Computed values

r2SCAN+rVV10 run on C12H12HgI2N2 [P-1] finished: hole mass (at 5° from a) = 3.1 m_e, hole mass (at 10° from the normal to the ab plane) = 21 m_e
r2SCAN+rVV10 run on CsKSn₂Bi₂ [No. 156] finished: hole mass (in the ab plane) = 0.28 m_e, hole mass (along c) = 0.12 m_e
r2SCAN+rVV10 run on Rb₃Pa₂UAs₆ [No. 12] finished: hole mass (along b) = 1.5 m_e, hole mass (along a) = 1.5 m_e, hole mass (normal to the ab plane) = 17 m_e
r2SCAN run on Rb2SnF6 [P-3m1] finished: hole mass (in the ab plane) = 19 m_e, hole mass (along c) = 18 m_e
r2SCAN run on Cs₄GeO₄ [No. 2] finished: hole mass (at 15° from [11−1]) = 7.0 m_e, hole mass (at 17° from the normal to the bc plane) = 8.8 m_e, hole mass (at 7° from [011]) = 16 m_e
r2SCAN+rVV10 run on C₁₈H₁₂BeN₂O₂S₂ [No. 41] finished: hole mass (along b) = 3.2 m_e, hole mass (along a) = 12 m_e, hole mass (along c) = 21 m_e
r2SCAN run on Cd3(PO4)2 [P21/c] finished: hole mass (at 6° from the normal to the ab plane) = 1.2 m_e, hole mass (along b) = 1.6 m_e, hole mass (at 6° from a) = 3.4 m_e
r2SCAN run on LiTaSiO₅ [No. 15] finished: hole mass (at 3° from the normal to the bc plane) = 1.9 m_e, hole mass (at 3° from c) = 4.2 m_e, hole mass (along b) = 6.8 m_e
r2SCAN+rVV10 run on C₃₁H₃₂BrN₃O₃ [No. 1] finished: hole mass (along a) = 1.4 m_e
r2SCAN run on SrTi4(AsO4)6 [R-3] finished: hole mass (in the ab plane) = 21 m_e, hole mass (along c) = 15 m_e
r2SCAN run on Ca₁₀Si₃O₁₂(SO₄)₃F₂ [No. 174] finished: hole mass (along c) = 5.8 m_e
r2SCAN+rVV10 run on C₁₂H₁₂NaO₁₂Yb [No. 20] finished: hole mass (along c) = 1.0 m_e
r2SCAN+rVV10 run on SrCa₂SnTe₄ [No. 10] finished: hole mass (at 14° from [101]) = 0.55 m_e, hole mass (along b) = 1.8 m_e, hole mass (at 15° from [10−1]) = 5.8 m_e
r2SCAN+U+rVV10 run on NaHg2MnCl8 [P-1] finished: hole mass (at 2° from [011]) = 0.74 m_e, hole mass (at 13° from [110]) = 2.5 m_e, hole mass (at 7° from [1−11]) = 17 m_e
r2SCAN run on NaPH [No. 1] finished: hole mass (at 18° from [11−1]) = 1.4 m_e, hole mass (at 2° from [1−11]) = 3.4 m_e, hole mass (at 5° from [1−1−1]) = 5.0 m_e
r2SCAN run on Sn₂B₂O₅ [No. 1] finished: hole mass (at 16° from the normal to the ac plane) = 3.5 m_e, hole mass (at 6° from [10−1]) = 5.3 m_e, hole mass (at 12° from [111]) = 14 m_e